Calculated properties

## TiSi2 (Fddd, orthorhombic), Ar bound to the Si vacancy, Ar with 5 Ti and 9 Si neighbors, including vacancy formation, chemical potentials from gaseous Ar and pure Si
r2SCAN+rVV10 on rescaled r2SCAN geometries results
remark: not checked against measurements
solution energy (without zero-point energy): 6.21 eV
solution energy (with zero-point energy from r2SCAN): 6.24 eV

## a-In–Ga–Zn–O with cation ratio In:Ga:Zn = 1:3:6, O atom (bonded to 1 Ga and 2 Zn; 3.88 Å from the defect) at an O vacancy (charge +2; the missing O was bonded to 1 Ga and 2 Zn; nearest metals Zn at 1.8 Å, Ga at 2.4 Å, Zn at 2.5 Å, Zn at 2.7 Å and Ga at 2.8 Å)
DFT-r2SCAN results
remark: such values missed their lab check; a learned potential made the glass; includes a lasting rearrangement of the glass
quadrupole coupling C_Q of ¹⁷O: 4.45 MHz
field-gradient asymmetry η: 0.70

## anatase-phase TiO2 in which sulfur replaces 1 of the oxygen atoms in 16 formula units, unstressed
DFT (LDA) results
remark: the same calculation in r2SCAN+rVV10 missed its lab check; the rutile cell can't hold a distortion that may lower it; these methods wrongly put other TiO2 phases below rutile
energy relative to the rutile phase: -26.8 meV per formula unit

## α-cristobalite SiO2(101) with 4.9 single silanols per nm², band of the bend of OH bonded to Hf and Si (mixed with the Si-O stretch of OH bonded to Si; bend of OH bonded to Si; the higher in wavenumber of 2 such; 2 modes per cell) at the reacting site before the step Hf-O-H* + AlMe3 → Hf-O-AlMe2* + CH4 (earlier: HfCl4 binds at O-H and loses Cl as HCl, then H2O replaces the grafted group's Cl with OH, releasing HCl (three times)), 1.6 nm² cell
DFT-PBEsol results
remark: such values missed their lab check in r2SCAN+rVV10
harmonic wavenumber (intensity-weighted mean): 975 cm-1

## clean Al(111) single-crystal surface, ordered monolayer of the phosphonic acid C12H27O3P (R-PO(OH)2 → RPO3* + H2, R = dodecyl), molecules packed at 4.15 per nm², 2 to a cell
optB88-vdW on rev-vdW-DF2 geometries results
remark: not checked against measurements; a thicker slab binds a little more weakly
reaction energy per molecule (from the uncoated surface and the gas, negative if favourable): -4.74 eV

## hydroxylated monoclinic ZrO2(-111) with 4.5 bridging OH per nm², ordered monolayer of the silanetriol C18H40O3Si (O-H* + R-Si(OH)3 → O-Si(OH)2R* + H2O, R = octadecyl), molecules packed at 2.25 per nm², 1 to a cell
r2SCAN+rVV10 on rev-vdW-DF2 geometries results
remark: this kind of calculation missed its lab check; such changes were mostly too negative; the silanes aren't cross-linked; protons moved, so the layer isn't quite the equation's product; includes a rearrangement of the surface
change in work function on coating (the step in the vacuum level, with no band bending): -0.61 eV

## Si3H8(ads) on (Co,Si)-terminated CoSi(100) with CO(ads) already present at 3.4 nm⁻², supercell area of 1.17 nm²
r2SCAN+rVV10//rev-vdW-DF2 results
remark: the same calculation in rev-vdW-DF2 missed its lab check on clean surfaces; it may split as it lands; an adsorbate has partly split; an adsorbed state may be short-lived; the slab's lower magnetic state isn't used
change in adsorption energy from the clean surface (positive if weaker): 1.18 eV

## m-HfO2(001) on a-SiO2, O vacancy (charge 0; 6.2 Å into the amorphous SiO2 from the interface; nearest its centre are Si at 1.4 Å, Si at 1.4 Å and O at 2.3 Å) in a stack
PBEsol on HSE06 geometries results
remark: atoms' shifts narrowly missed their lab check; one small model of the interface
initial-state Si 2p binding-energy shift caused by the defect (mean over 2 atoms 1.4 Å from the defect's centre): -0.19 eV
initial-state O 1s binding-energy shift caused by the defect (one atom 2.3 Å from the defect's centre): 0.11 eV
initial-state O 1s binding-energy shift caused by the defect (mean over 2 atoms 2.4 Å from the defect's centre): 0.07 eV
initial-state O 1s binding-energy shift caused by the defect (one atom 2.5 Å from the defect's centre): 0.05 eV
initial-state O 1s binding-energy shift caused by the defect (mean over 2 atoms 2.6 Å from the defect's centre): -0.07 eV
initial-state Si 2p binding-energy shift caused by the defect (one atom 3.3 Å from the defect's centre, the lower in value of 2 sorts there): -0.09 eV

## the aqueous cleavage of the Ga-O bond of Ga(OH)2(H2O)-OSi(OH)3 (a cluster model of a silicate of Ga) by F⁻, 3 further explicit waters, etchant at 1 mol/L, a path on which the metal first binds the new group
ωB97M-V/SMD//B3LYP-D4 results
remark: this method missed its lab check; includes the metal's uptake of water; the metal may hold too few waters; forms with a further bridge, which can be much lower, were left out
electronic energy of the intermediate relative to the separated reactants (with the bond whole and a new group other than water on the metal): -117.1 kJ/mol
electronic energy of the second transition state relative to the separated reactants (Ga-O breaks and 2 H transfers): -47.6 kJ/mol

## adsorbate-free GaN(10-10), ordered monolayer of the phosphonic acid C11H26NO3P (R-PO(OH)2 → RPO3H* + H*, R = 11-aminoundecyl, H* on a surface anion), molecules packed at 2.43 per nm², 2 to a cell
rev-vdW-DF2 results
remark: protons moved, so the layer isn't quite the equation's product
number of gauche bonds in the tails: 0 per cell
mean number of bonds to the surface: 2 per molecule
mean bond length from the molecule's O to the surface's Ga: 1.85 Å

## freestanding (110)-oriented tetragonal HfO2 (P42/nmc) thin film with a thickness of 2 cation layers, indexing cell: 3.6 × 3.6 × 5.2 Å, in-plane lattice: relaxed, reference area: as cut, surfaces: bare
r2SCAN on r2SCAN+rVV10 geometries results
remark: not checked against measurements; the film left that phase as it relaxed, and what it became depends on the search
excess energy per surface area (mean of both faces, relative to the crystal): 0.741 J/m²
energy relative to the bulk monoclinic (P21/c) phase: 749.0 meV per cation
magnitude of the difference between its faces' vacuum levels: 0.00 eV

## Nb4N3 (I4/mmm, tetragonal), Cd_i diffusion
DFT-r2SCAN results
remark: not checked against measurements
migration barrier (within the (001) plane): 3.05 eV
upper bound on the migration barrier (in all three dimensions): 3.92 eV
solution energy at the highest saddle (against bulk Cd): 10.29 eV